Calculated properties

* gas-phase reaction Si(CH3)3(OCH3) + SiH(OSiH3)3 → Si(CH3)3(Si(OSiH3)3) + CH3OH, second reactant: a molecular model of a hydride; surface modeled: silica: ωB97M-V//ωB97X-D3(BJ) (remark: not checked against measurements) Δ‡H at 298 K (singlet PES, referenced to separated reactants) 268.0 kJ/mol
* vacuum-separated HfO2 (011) slab containing 8 cation planes and constructed from the non-centrosymmetric orthorhombic structure (space group Pca2_1), c-axis polarization, per 37 Å² cell: 1 extra OH⁻ on the positive side, 1 extra H⁺ on the negative side: one-shot HSE06 on r²SCAN+rVV10 orbitals and geometries (remark: not checked against measurements) specific surface energy (mean of both faces, relative to the crystal and free H2O at 0 K) 1.13 J m-2, energy above the monoclinic bulk (space group P21/c), with H2O referenced to the free molecule at 0 K 400.0 meV per cation, E(parent bulk) − E(monoclinic P21/c bulk) 71.9 meV per cation
* AlN(0001), with three F for every four top Al atoms, reaction Al* + F* + HCl(g) → AlCl* + HF(g) at a top Al atom (originally bonded to 3 N and 3 F), 1.33 nm² cell: HSE06-D3(BJ)//r²SCAN+rVV10 (remark: not checked against measurements; the polar slab has an unscreened field) reaction energy ΔE for taking up the ligand -0.22 eV
* S/Ni(111) with 4.8 S atoms nm⁻² adsorbed on the originally clean surface, reaction S(g) → S(surface), lateral cell area of 0.62 nm²: r²SCAN+rVV10 (remark: this method missed its lab check) mean energy change of the reaction on going from zero to this coverage -5.32 eV
* D022 TaNi3 [I4/mmm]: RPBE (remark: not checked against measurements) squared Drude plasma frequency (ħω_p)² along a 18.3 eV², cc component of the squared intraband plasma frequency, (ħω_p,cc)² 13.9 eV²
* BI(a) → B(a) + I(a) dissociation step on the Cu(111) facet: optB88-vdW//rev-vdW-DF2 (remark: not checked against measurements) ΔrE for separately adsorbed species 0.36 eV
* hydrogen-terminated germanium (111) with one Ge-H bond per top-layer atom, etch step (*Ge)3GeF + H2O(g) → (*Ge)2GeF(OH) + *GeH (H2O breaking the Ge-Ge back bond), periodic slab with a lateral area of 1.25 nm²: r²SCAN+rVV10 (remark: its k-points omit Γ, so the gap may be too wide) vacuum-aligned HOMO level of the starting slab -4.99 eV, lowest unoccupied level of the slab relative to the vacuum level before reaction -3.50 eV
* additional ruthenium atom in the amorphous HfAl2O5 matrix, charge state q = 0, arithmetic mean over cells: DFT (r2SCAN) (remark: not checked against measurements; a learned potential made the glass; an electronic state is unsure; a lower path may be missing; a saddle is unconfirmed) migration barrier over 10 Å from the lowest-energy site 3.20 eV
* first transition state in the aqueous cleavage of the B-O bond of B(OH)2-OPO(OH)2 (a cluster model of borophosphosilicate glass) by HF2⁻, 3 further explicit waters, etchant at 1 mol/L, associative path; at this point: B-F forms and H transfer: B3LYP-D4/C-PCM B-O bond distance (bond to the leaving group) 1.416 Å, unsigned wavenumber of the imaginary mode 323 1/cm, incipient B–F bond length 2.044 Å, forming bond–leaving group bond angle 96 deg
* a-InGaZnO (In:Ga:Zn = 1:2:1), O atom (bonded to 1 In and 2 Ga; 2.92 Å from the defect) at an O vacancy (charge 0; the missing O was bonded to 1 In, 2 Ga and 1 Zn; nearest metals Ga at 1.6 Å, In at 1.6 Å, Zn at 1.9 Å, Ga at 3.2 Å and Ga at 3.2 Å): DFT (r2SCAN) (remark: such values missed their lab check; a learned potential made the glass; includes a lasting rearrangement of the glass) ¹⁷O QCC (C_Q) 5.25 MHz, EFG tensor asymmetry 0.69
* F-atom loss on electron ionization of gaseous CHFClBr (products: CHClBr⁺ + F + 2 e⁻): ωB97M-V//ωB97X-D3(BJ) thermochemical threshold at 0 K 12.76 eV
* F2/m-ZrO2(-111) adsorption system, fluorinated surface with 18.0 fluorine atoms/nm², non-dissociative adsorption, θ = 0.75 nm⁻²: r²SCAN+rVV10 (remark: the surface is metastable, as it has a lower form; at best metastable, as a reacted form is lower in r2SCAN+rVV10) total Bader charge summed over the adsorbate atoms, net of nuclear charge -0.01 e, adsorption-induced change in vacuum level, ΔE_vac -0.08 eV
* near-interface Si dangling-bond defect backed by one Si and two O in SiO2 on Si(110), 1.4 Å deep in a-SiO2, measured from interface 1: HISS (remark: one site in one model; the same calculation in HSE06 missed its lab check) effective correlation energy U_eff at charge state 0 1.14 eV
* beta-gallium oxide [C2/m], Ti-on-Ga substitution neighboring a C-on-O substitution, most stable geometry for each charge state: DFT (r2SCAN) (remark: its two charges lie on unlike sites or axes; not checked against measurements) transition level ε(+1/-1) measured from the VBM 2.32 eV, pressure coefficient of the (+1/-1) transition level relative to the valence band maximum 12 meV/GPa, pressure coefficient of EC − ε(+1/-1) 33 meV/GPa
* gaseous Nb(NMe2)2⁺, triplet, cation of: bis(dimethylamido)niobium: PBE0-D3(BJ)//ωB97X-D3(BJ) (remark: the singlet is spin-contaminated, so the true gap is probably about twice this) singlet–triplet electronic energy gap (ES − ET) 0.28 eV
* an adlayer of N(CH3)2 on Si-terminated CoSi2(111), 1.12 nm² cell: rev-vdW-DF2 (remark: not checked against measurements; the surface itself rearranges; at best metastable in rev-vdW-DF2; a forced packing, past saturation) E_f/adsorbate (mean) at 7.2 per nm², gas references CH4, NH3 and H2 2.47 eV
* the aqueous oxidation of the Si-H bond of SiH(GeH3)F-H (a cluster model of SiGe) by H2O2, 3 further explicit waters, etchant at 1 mol/L, multistep oxidation: LC-ωPBE-D3(BJ)/SMD//B3LYP-D4 (remark: this method missed its lab check) overall free-energy barrier ΔG‡ (25 °C, largest climb from the reactants or any earlier minimum) 123.2 kJ/mol, log10 of the per-bond transition state theory rate in s⁻¹ at 25 °C in 1 M etchant -8.8
* Ruddlesden-Popper Sr3Ti2O7 with 1 Ba for Sr in 2 formula units, stress-free, space group Cmmm, the ideal Ruddlesden-Popper cell's axes a ≤ b: DFT-LDA (remark: not checked against measurements) unit-cell dimension a 3.870 Å, lattice parameter b 3.870 Å, c-axis length 20.116 Å, volume per f.u. 150.63 Å^3, ⟨B–X–B⟩ angle (B = octahedral cation, X = bridging anion) 178.8 deg
* the aqueous cleavage of the Si-O bond of Si(CH3)3-OSiH3 (a cluster model of a low-k organosilicate) by H2F3⁻, 3 further explicit waters, etchant at 1 mol/L, an alternative to the lowest path found, associative path: ωB97M-V/C-PCM//B3LYP-D4 (remark: this method missed its lab check) overall free-energy barrier ΔG‡ (25 °C, largest climb from the reactants or any earlier minimum) 93.8 kJ/mol
* tetragonal (P42/nmc) ZrO2 with Lu on 6.25% of the cation sites and compensating vacancies on 1.56% of the O sites, clamped to the polar phase's (001) plane at -2% biaxial strain, in its own lowest orientation, one quasi-random Zr30Lu2O63 cell: r²SCAN+rVV10 effective coordination number (ECN) of Lu 7.6, mean interatomic distance from Lu to its bonded neighbors 2.270 Å, effective coordination number (ECN) of Zr 6.9, mean interatomic distance from Zr to its bonded neighbors 2.150 Å, effective coordination number (ECN) of O 3.5, mean interatomic distance from O to its bonded neighbors 2.157 Å
* hydroxylated α-Al2O3(0001) slab with 15.3 bridging OH per nm² of surface, ordered monolayer of the aminosilane C22H49NSi (O-H* + R-SiMe2(NMe2) → O-SiMe2R* + HNMe2, R = octadecyl): r²SCAN+rVV10 on rev-vdW-DF2 geometries (remark: not checked against measurements; a small difference, which magnifies errors) ΔE_rxn per additional molecule for a coverage change from 2.04 to 2.56 nm⁻² (exothermic if negative) -1.9 eV, ΔE_rxn per additional molecule for a coverage change from 2.56 to 3.41 nm⁻² (exothermic if negative) 1.6 eV
* gas-phase reaction BMe2(iPr) → BMe2 + iPr: a collision-limit estimate on ωB97M-V//PBE0-D3(BJ) (remark: not checked against measurements) log10 of the upper-bound first-order rate constant (s⁻¹) in the high-pressure limit at 200 °C -24.8, log10 of the upper-bound first-order rate constant (s⁻¹) in the high-pressure limit at 300 °C -17.0, log10 of the upper-bound first-order rate constant (s⁻¹) in the high-pressure limit at 400 °C -11.5
* C2H2* → 2 CH* on Zn-precovered Rh(111) (15.9 Zn/nm²), simulation cell of 1.01 nm² in the surface plane: harmonic transition-state theory on r²SCAN+rVV10//rev-vdW-DF2 (remark: the same calculation in rev-vdW-DF2 missed its lab check on clean surfaces' barriers; the saddle has no imaginary mode on a rigid slab; the slab's lower magnetic state isn't used) log10 of the forward rate constant in s⁻¹ at 200 °C -11.4, log10 of the forward rate constant in s⁻¹ at 300 °C -7.2, log10 of the forward rate constant in s⁻¹ at 400 °C -4.2, base-10 logarithm of the per-site reverse rate constant in s⁻¹ at 300 °C and unit coverages 10.4, log10 of the reaction probability per incident gas molecule at 300 °C -15.9
* reaction HfCl2(NH2)2(g) → HfCl2(NH2)(g) + NH2(g): PBE0-D3(BJ)//ωB97X-D3(BJ) (remark: not checked against measurements) bond cleavage energy at 0 K 4.49 eV